{"compound": "Sc3C2Sb", "space_group": "P63/mmc", "system": "neutral Sb-on-Sc antisite (3-fold site), 36-atom cell, from the pure elements", "method": "PET-OMat-S (machine-learned potential)", "E_f [eV]": 2.35}